C<sub>16</sub>H<sub>13</sub>N<sub>3</sub>O<sub>3</sub> (R3) was studied in r²SCAN+rVV10, where its conduction-band effective mass equals 3.20 m_e.
Within r²SCAN, LiSGaF (LiSrGaF<sub>6</sub>) is found to have a conduction-band effective mass of 0.59 m_e.
Within r²SCAN, Na<sub>4</sub>AgTeO<sub>6</sub> (C2/c) is found to have a conduction-band effective mass of 7.30 m_e.
Within r²SCAN, Li<sub>4</sub>PbSnO<sub>6</sub> (C2) is found to have a conduction-band effective mass of 0.51 m_e.
Within r²SCAN+rVV10, CsYScI6 (C2) is found to have a conduction-band effective mass of 3.90 m_e.
Within r²SCAN, CaTi<sub>2</sub>SnO<sub>6</sub> (Amm2) is found to have a conduction-band effective mass of 1.50 m_e.
SrBiO<sub>3</sub> (P2<sub>1</sub>/c) was studied in r²SCAN, where its conduction-band effective mass equals 0.39 m_e.
NiFeCl<sub>6</sub> (C2/m) was studied in r²SCAN+U+rVV10, where its conduction-band effective mass equals 5.10 m_e.
LiTl<sub>3</sub>Np<sub>2</sub>Te<sub>6</sub> (C2/m) was studied in r²SCAN+rVV10, where its conduction-band effective mass equals 6.30 m_e.
monoclinic nickel diphosphide was studied in r²SCAN, where its conduction-band effective mass equals 0.20 m_e.
Within r²SCAN+rVV10, C<sub>8</sub>H<sub>10</sub>Cl<sub>2</sub>MnN<sub>4</sub>O<sub>2</sub> (C2/c) is found to have a conduction-band effective mass of 7.20 m_e.
Within r²SCAN, rhodium trifluoride (Fd-3m) is found to have a conduction-band effective mass of 3.20 m_e.